[rev-vdW-DF2] rhombohedral bismuth (R-3m, #166): electronic density of states near the Fermi level (within about 0.2 eV) = 0.115 states/eV per atom